Calculated properties

| Compound | Symmetry | System | Method | Remark | IP [eV] | expt. |
|---|---|---|---|---|---|---|
| InTe (indium monotelluride) | C2/m | (010) surface, film 4.4 angstroms in thickness | PBE+D3(BJ) | - | 5.06 | - |
| ordered CuIn$_{0.5}$Al$_{0.5}$O$_{2}$ | P$\bar{3}$m1 | (10$\bar{1}$0) surface, film 5.4 angstroms in thickness | r2SCAN+rVV10 | - | 4.97 | - |
| As1 I2 K1 Sr2 | P$\bar{6}$m2 | (11$\bar{2}$0) surface, film 6.7 angstroms in thickness | PBEsol | - | 2.66 | - |
| ordered SnS$_{0.5}$Te$_{0.5}$ | Cm | (010) surface, film 4.3 angstroms in thickness | PBE | - | 4.75 | - |
| monoclinic indium monoselenide | - | free-standing 2D crystal, N = 4 layers | HSE06@PBE | - | 5.78 | - |
| GaN (gallium nitride) | - | (110) thin film, around 11 Å in thickness | PBEsol | - | 5.82 | - |
| ordered In$_{0.6}$Ga$_{0.4}$As | Imm2 | (100) surface, film 8.4 angstroms in thickness | LDA | - | 5.15 | - |
| ordered Ga$_{0.4}$Al$_{0.6}$P$_{0.8}$As$_{0.2}$ | Cm | (010) surface, film 7.8 angstroms in thickness | revPBE | - | 5.37 | - |
| wolframite-type scandium tantalate | P2/c | (001) surface, film 10.3 angstroms in thickness | LDA | - | 7.06 | - |
| alpha-tin monosulfide | Pnma | free-standing 2D crystal, N = 3 layers | rev-vdW-DF2 | - | 4.59 | SnS (Pnma): ionisation energy = 4.71 eV (single crystal, 300 K, XPS) |
| ordered GaSe$_{0.75}$S$_{0.25}$ | Cm | free-standing 2D crystal, N = 4 layers | HSE06@PBE | doubtful | 5.53 | - |
| wurtzite AlP | P63mc | (10-10) surface, 10.0 Å film | revTPSS | - | 5.71 | - |
| Ge1 Sb2 Se1 Te3 | R3m | free-standing 2D crystal, 1-layer-thick film | LDA | doubtful | 5.30 | - |
| Al1 As1 Ga1 N1 | P3m1 | (11$\bar{2}$0) surface, film 3.6 angstroms in thickness | PBE | - | 5.34 | - |
| InAlS3 | R-3 | (10-10) surface, 7.3 Å film | HSE06@PBE | - | 7.10 | - |
| Si2N2O | Cmc21 | (010) surface, 5.5 Å film | PBEsol | - | 6.41 | - |